Computed values

Compound  Space group  Method  Result
BaWN3  P1  r2SCAN meta-GGA  volume 15.6 A^3/atom
C11H16Cl2CuN4  #2  r2SCAN+rVV10  linear pressure coefficient of E_g -11.8 meV/GPa; calculated hydrostatic deformation potential of the gap (dE_g/dlnV) 0.22 eV; calculated a_V (lowest direct gap) 0.29 eV; bulk modulus of elasticity 18.3 GPa
Cu2Bi2CaO4Se2  #139  r2SCAN+rVV10  position of the reflectivity dip 740 nm; R_min at the reflectivity dip 4 %
UCs2Sb2S6  #12  r2SCAN+rVV10 shifted to the HSE06 gap  n_∞ 2.38; ion-clamped dielectric constant 5.67; refractive index at 589 nm 3.00; Δn(λ → ∞) 0.171; birefringence (λ = 589 nm) 0.859; photon energy at which the direct absorption coefficient reaches 1 μm⁻¹ 2.01 eV
AlNiCoMg  #216  r2SCAN meta-GGA  average QTAIM charge of Mg 1.59 e; average QTAIM charge of Co -1.43 e; average QTAIM charge of Ni -1.62 e; average QTAIM charge of Al 1.46 e
PtRb2I4Br2  #139  r2SCAN+rVV10  calculated minimum direct band gap with spin-orbit coupling 0.59 eV
CoNiSn6  C2/m  r2SCAN meta-GGA  ε_1 at 633 nm -8.5; ε″(633 nm) 26
Mn5B6  Cmmm  r2SCAN meta-GGA  bulk modulus K 246 GPa